crystal; case; functional; remark; result
tetragonal Hf0.5Zr0.5O2:Lu,Ta (P42/nmc, 12.5% Lu and 12.5% Ta relative to all cations); no applied stress, one SQS realization with cell contents Hf12Zr12Lu4Ta4O64; DFT (LDA); the same calculation in r2SCAN+rVV10 missed its lab check; "mean static permittivity (at fixed strain) 35.7; lowest principal static permittivity (at fixed strain) 24.0; middle principal static permittivity (at fixed strain) 40.3; highest principal static permittivity (at fixed strain) 42.8"
tetragonal P42/nmc Hf0.5Zr0.5O2 with Ce substituting 6.25% of the cations; epitaxially strained to the (001) plane of the polar phase at -3% biaxial strain, in its own lowest-energy orientation, single Hf15Zr15Ce2O64 SQS; DFT (LDA); the same calculation in r2SCAN+rVV10 missed its lab check; "mean static permittivity (at fixed strain) 36.9; static permittivity normal to the film (at fixed strain, with its fourfold axis along the film's normal) 20.1; lowest principal static permittivity (at fixed strain) 20.1; middle principal static permittivity (at fixed strain) 40.5; highest principal static permittivity (at fixed strain) 50.2"
monoclinic (P21/c) HfO2 where Sc occupies 12.5% of the cation sites and F occupies 6.25% of the anion sites; no applied stress, one SQS realization with cell contents Hf28Sc4O60F4; DFT-PBEsol; -; "mean static permittivity (at fixed strain) 17.5; lowest principal static permittivity (at fixed strain) 14.9; middle principal static permittivity (at fixed strain) 18.2; highest principal static permittivity (at fixed strain) 19.3"
polar orthorhombic (Pca21) HfO2 with Sn on 6.25% of the cation sites; (001) film at -2% biaxial strain, one quasi-random Hf30Sn2O64 cell; DFT-r2SCAN; not checked against measurements; "mean static permittivity (at fixed strain) 19.9; static permittivity normal to the film (at fixed strain) 21.1; mean optical permittivity 4.71; static permittivity along the long axis a (at fixed strain) 17.7; static permittivity along b (at fixed strain) 20.8; static permittivity along the polar axis c (at fixed strain) 21.1"
anatase TiO2:Te (1 Te_Ti per 16 f.u.); stress-free, space group P-4m2, the ideal anatase cell's axes a ≤ b, single domain at 0 K and fixed strain; DFT-PBEsol; "the same calculation in r2SCAN+rVV10 missed its lab check; functionals give different space groups; the gap is narrow, which makes responses unsure"; "mean static permittivity 66.8; static permittivity along a 83.5; static permittivity along b 83.5; static permittivity along c 33.5"
Hf0.5Zr0.5O2 in the polar orthorhombic Pca2_1 phase; (011) film, εxx = εyy = +1%, single SQS cell (Hf16Zr16O64); DFT-r2SCAN; not checked against measurements; "mean static permittivity (at fixed strain) 24.7; static permittivity normal to the film (at fixed strain) 26.0; mean optical permittivity 4.87; static permittivity along the long axis a (at fixed strain) 21.2; static permittivity along b (at fixed strain) 26.8; static permittivity along the polar axis c (at fixed strain) 26.1"
polar orthorhombic (Pca21) Hf0.5Zr0.5O2 with Y on 6.25% of the cation sites and compensating vacancies on 1.56% of the O sites; (111) film at -2% biaxial strain, one quasi-random Hf15Zr15Y2O63 cell; DFT-r2SCAN; not checked against measurements; "mean static permittivity (at fixed strain) 22.6; static permittivity normal to the film (at fixed strain) 23.4; mean optical permittivity 4.80; static permittivity along the long axis a (at fixed strain) 19.4; static permittivity along b (at fixed strain) 23.6; static permittivity along the polar axis c (at fixed strain) 24.8"
polar orthorhombic (Pca21) HfO2 with Sm on 18.8% of the cation sites and compensating vacancies on 4.69% of the O sites; no applied stress, one SQS realization with cell contents Hf26Sm6O61; r2SCAN+rVV10; the polar phase is strongly distorted; "mean static permittivity (at fixed strain) 23.8; static permittivity along the long axis a (at fixed strain) 21.1; static permittivity along b (at fixed strain) 23.5; static permittivity along the polar axis c (at fixed strain) 26.7"
rutile-phase TiO2 containing 2 In in place of Ti and 2 Cl in place of O per 8 formula units; lowest arrangement found, stress-free, space group Imma, the ideal rutile cell's axes a ≤ b, single domain at 0 K and fixed strain; DFT (LDA); "the same calculation in r2SCAN+rVV10 missed its lab check; undoped rutile TiO2 comes out much too soft"; "mean static permittivity 81.8; static permittivity along a 106; static permittivity along b 106; static permittivity along c 32.3"
polar orthorhombic (Pca21) ZrO2 with Gd on 6.25% of the cation sites and compensating vacancies on 1.56% of the O sites; (111) film, εxx = εyy = -1%, single SQS cell (Zr30Gd2O63); DFT (LDA); "not checked against measurements; the polar phase is strongly distorted"; "mean static permittivity (at fixed strain) 38.8; static permittivity normal to the film (at fixed strain) 34.8; mean optical permittivity 5.42; static permittivity along the long axis a (at fixed strain) 21.8; static permittivity along b (at fixed strain) 31.1; static permittivity along the polar axis c (at fixed strain) 63.5"
polar orthorhombic (Pca21) Hf0.5Zr0.5O2 with Sr on 3.12% of the cation sites and compensating vacancies on 1.56% of the O sites; (001) film, εxx = εyy = -3%, single SQS cell (Zr16Hf15SrO63); DFT (LDA); not checked against measurements; "mean static permittivity (at fixed strain) 21.6; static permittivity normal to the film (at fixed strain) 24.4; mean optical permittivity 5.30; static permittivity along the long axis a (at fixed strain) 18.5; static permittivity along b (at fixed strain) 21.9; static permittivity along the polar axis c (at fixed strain) 24.4"
O-deficient t-Hf0.5Zr0.5O2 (P42/nmc) with 3.12% of O sites vacant and uncompensated; no applied stress, one SQS realization with cell contents Hf16Zr16O62; DFT (LDA); the same calculation in r2SCAN+rVV10 missed its lab check; "mean static permittivity (at fixed strain) 47.7; lowest principal static permittivity (at fixed strain) 19.6; middle principal static permittivity (at fixed strain) 60.9; highest principal static permittivity (at fixed strain) 62.4"
Pca2₁ ZrO2 with Sc on 12.5% and Nb on 12.5% of the cation sites; no applied stress, one SQS realization with cell contents Zr24Sc4Nb4O64; DFT-HSE06; -; "mean static permittivity (at fixed strain) 26.6; static permittivity along the long axis a (at fixed strain) 22.1; static permittivity along b (at fixed strain) 28.8; static permittivity along the polar axis c (at fixed strain) 29.1"
TiO2 (anatase, 16 f.u.) with Ca on 1 of the Ti sites and 2 H in interstitial positions; space group C2, lowest-energy configuration sampled, fully relaxed at zero pressure, a ≤ b in the parent anatase frame, single domain, strain held fixed, 0 K; DFT-PBEsol; the same calculation in r2SCAN+rVV10 missed its lab check; "mean static permittivity 45.5; static permittivity along a 53.9; static permittivity along b 53.9; static permittivity along c 28.7"
tetragonal ZrO2:Y,Nb (P42/nmc, 12.5% Y and 12.5% Nb relative to all cations); no applied stress, one SQS realization with cell contents Zr24Y4Nb4O64; r2SCAN+rVV10; this method missed its lab check; "mean static permittivity (at fixed strain) 35.6; lowest principal static permittivity (at fixed strain) 22.7; middle principal static permittivity (at fixed strain) 40.5; highest principal static permittivity (at fixed strain) 43.5"
scandium- and molybdenum-doped TiO2 anatase (2 Sc and 1 Mo in place of titanium in 16 formula units); lowest-energy config. found, stress = 0, SG P-4m2, ideal anatase axes, a ≤ b, single domain, const. strain, T = 0 K; r2SCAN+rVV10 with PBEsol's Born charges and ε∞; "this method missed its lab check; functionals disagree over twofold along one direction; the soft mode is very sensitive to the pseudopotentials"; "mean static permittivity 76.8; static permittivity along a 103; static permittivity along b 103; static permittivity along c 24.3"
polar orthorhombic (Pca21) HfO2; (111) film at +3% biaxial strain; DFT-r2SCAN; not checked against measurements; "mean static permittivity (at fixed strain) 26.9; static permittivity normal to the film (at fixed strain) 23.9; mean optical permittivity 4.68; static permittivity along the long axis a (at fixed strain) 20.6; static permittivity along b (at fixed strain) 29.7; static permittivity along the polar axis c (at fixed strain) 30.4"
P42/nmc tetragonal ZrO2, Bi on 6.25% of cation sites, compensating O vacancies on 1.56% of O sites; no applied stress, one SQS realization with cell contents Zr30Bi2O63; DFT-r2SCAN; "the same calculation in r2SCAN+rVV10 missed its lab check; the tetragonal cell is distorted, and is tetragonal only on average"; "mean static permittivity (at fixed strain) 42.7; lowest principal static permittivity (at fixed strain) 21.4; middle principal static permittivity (at fixed strain) 51.1; highest principal static permittivity (at fixed strain) 55.7"
O-deficient, Mg-doped monoclinic HfO2 (P21/c), 3.12% of cation sites holding Mg and 1.56% of O sites empty for charge neutrality; epitaxially strained to the (001) plane of the polar phase at +1% biaxial strain, in its own lowest-energy orientation, single Hf31MgO63 SQS; DFT-PBEsol; not checked against measurements; "mean static permittivity (at fixed strain) 18.6; static permittivity normal to the film (at fixed strain, with its long axis along the film's normal and its twofold axis in the film's plane) 15.5; mean optical permittivity 4.90; lowest principal static permittivity (at fixed strain) 15.3; middle principal static permittivity (at fixed strain) 20.1; highest principal static permittivity (at fixed strain) 20.4"
tetragonal P42/nmc ZrO2 with Si substituting 6.25% of the cations; epitaxially strained to the (111) plane of the polar phase at -2% biaxial strain, in its own lowest-energy orientation, single Zr30Si2O64 SQS; r2SCAN+rVV10; "this method missed its lab check; functionals disagree widely"; "mean static permittivity (at fixed strain) 75.9; static permittivity normal to the film (at fixed strain, with its fourfold axis at about 55° to the film's normal) 112.3; lowest principal static permittivity (at fixed strain) 19.5; middle principal static permittivity (at fixed strain) 37.3; highest principal static permittivity (at fixed strain) 170.9"
P42/nmc tetragonal HfO2, Sc on 12.5% of cation sites, compensating O vacancies on 3.12% of O sites; epitaxially strained to the (111) plane of the polar phase at 0% biaxial strain, in its own lowest-energy orientation, single Hf28Sc4O62 SQS; DFT-r2SCAN; "the same calculation in r2SCAN+rVV10 missed its lab check; the tetragonal cell is distorted, and is tetragonal only on average"; "mean static permittivity (at fixed strain) 33.2; static permittivity normal to the film (at fixed strain, with its fourfold axis at about 55° to the film's normal) 28.5; lowest principal static permittivity (at fixed strain) 19.8; middle principal static permittivity (at fixed strain) 32.9; highest principal static permittivity (at fixed strain) 46.8"
(001)-oriented SrTiO3/BaZrO3 perovskite superlattice; 2 and 2 cation planes in turn, stress-free, space group Pc, pseudocubic axes a ≤ b, single domain at 0 K and fixed strain; r2SCAN+rVV10 with PBEsol's Born charges and ε∞; "this method missed its lab check; the cell is polar, so this may be a frozen ferroelectric's response; omits the quantum motion that keeps real SrTiO3 non-polar"; "mean static permittivity 37.7; static permittivity normal to the layers 48.9; static permittivity along a 32.1; static permittivity along b 32.1; static permittivity along c 48.9"
Pca2₁ ZrO2 with Ba on 6.25% and W on 6.25% of the cation sites; no applied stress, one SQS realization with cell contents Zr28Ba2W2O64; DFT (LDA); "linear only in small fields; functionals disagree widely"; "mean static permittivity (at fixed strain) 30.0; static permittivity along the long axis a (at fixed strain) 24.4; static permittivity along b (at fixed strain) 33.4; static permittivity along the polar axis c (at fixed strain) 32.2"
P42/nmc tetragonal ZrO2, Sr on 6.25% of cation sites, compensating O vacancies on 3.12% of O sites; epitaxially strained to the (111) plane of the polar phase at +2% biaxial strain, in its own lowest-energy orientation, single Zr30Sr2O62 SQS; DFT-PBEsol; "the same calculation in r2SCAN+rVV10 missed its lab check; the tetragonal cell is distorted, and is tetragonal only on average; linear only in small fields; the atoms moved further after the cell was relaxed, which leaves some stress"; "mean static permittivity (at fixed strain) 39.8; static permittivity normal to the film (at fixed strain, with its fourfold axis at about 55° to the film's normal) 25.4; lowest principal static permittivity (at fixed strain) 23.7; middle principal static permittivity (at fixed strain) 30.7; highest principal static permittivity (at fixed strain) 65.1"